| Formula | System | Theory | Remark | Result |
|---|---|---|---|---|
| Ru(0001) with 4.0 F/nm² on the terrace | etch step *RuO2F + *F → RuO2F2(g) (the Ru is an adatom, and takes F from the terrace), surface unit cell of 1.01 nm² | r2SCAN+rVV10 | a structure isn't fully relaxed | Ru-F separation at the saddle point (bond formed in the reaction) 2.71 angstrom; Ru-F interatomic distance at the saddle point, shorter of two bonds the reaction breaks 2.46 angstrom; Ru-F distance at the transition state, a bond that the reaction breaks, longer of two 2.92 angstrom; lower bound on ν‡, the imaginary frequency at the saddle point 113 cm-1 |
| amorphous HfO2 slab terminated by 6.7 F per nm² | reaction F* + RuO4 → RuO4F* (bound by one of its O in the place of that F), 1.19 nm² surface unit cell | r2SCAN+rVV10 | one patch of a glass that a learned potential made; the slab has a lower form | dTS(Ru–F) of the bond formed in the reaction 2.30 angstrom; dTS(O–Hf) of the bond formed in the reaction 2.15 angstrom; dTS(F–Hf) of the bond cleaved in the reaction 2.66 angstrom; lower bound on the magnitude of the imaginary vibrational frequency at the transition state 101 cm-1; ZPE(TS) − ZPE(separated reactants) 0.02 eV |